Calculated properties

Crystal; Symmetry; Functional; Relative energy E_rel (reference: P42/mnm ordering) [meV/atom]
MgBi₂O₆; Cmmm; GGA-PBEsol; 50.89